* Co$_2$Ni$_2$VSi$_3$ (Pm): RPBE E$_f$ -0.4 eV per atom
* TaVO5 (I4mm): LAK (remark: doubtful: it includes the strain energy of another functional's geometry) E$_f$ -2.7 eV per atom
* Ti$_4$S$_7$Se (R3m): GGA-PBEsol E$_f$ -1.3 eV per atom
* HAlO$_2$ (Pmn2$_1$): PBE+D3(BJ) E$_f$ -2.4 eV per atom; vs experiment: Al2O3(H2O) (boehmite, Cmcm): formation enthalpy = -1980.7 kJ/mol (298 K)
* bismuth dioxide (Fm$\bar{3}$m): r2SCAN+rVV10 E$_f$ -1.1 eV per atom
* HfTi$_3$O$_8$ (Immm): LDA (remark: doubtful: it includes the strain energy of another functional's geometry) E$_f$ -3.5 eV per atom
* ZB gallium arsenide: GGA-PBE E$_f$ -0.4 eV per atom; vs experiment: formation enthalpy = -71 kJ/mol (298 K)
* Hf2ZrNbO8 (P-4m2): GGA-PBEsol E$_f$ -3.3 eV per atom